Simulation summary

crystal & space group & method & volume [Å³ per atom] \\
\hline
C$_4$Nb$_3$Ta$_3$ & Amm2 & DFT-r2SCAN & 12.1 \\